{"compound": "M'-LuTaO4", "space_group": "P2/c", "system": "(010) surface", "method": "r²SCAN", "surface energy [J/m2]": 0.80}
{"compound": "Zn₂Ni₃SnO₈ (zinc nickel tin oxide)", "space_group": "C2/m, #12", "system": "(110)-oriented surface", "method": "r²SCAN", "surface energy [J/m2]": 1.35}